Within r²SCAN, interstitial C in W (space group Im-3m) (108-site supercell) (remark: not checked against measurements) is found to have a site preference energy over off-center C in a vacant W site (any replaced atom returned to the bulk) of 1.50 eV.
A N interstitial defect in cobalt (space group Fm-3m) (supercell, N_sites = 108) was studied in r²SCAN (remark: not checked against measurements; r2SCAN overstates cobalt's moment), where its site preference energy over off-center N in a vacant Co site (any replaced atom returned to the bulk) equals 1.12 eV.